4H-polytype SiC(000$\bar{1}$) otherwise covered by H, reaction NH2* → NH* + H* (decomposition of an adsorbed fragment; the group's H moves to a surface C atom that is two bonds from its site) at two neighbouring top atoms (C-NH2 and bare C), 0.98 nm² supercell by transition-state theory on rev-vdW-DF2//r²SCAN+rVV10 (remark: r2SCAN+rVV10 missed its lab check on barriers) -> log10 of k in 1/s for the activated step at a temperature of 1100 °C 9.7, log10 of k in 1/s for the activated step at a temperature of 1350 °C 10.2, log10 of k in 1/s for the activated step at a temperature of 1600 °C 10.6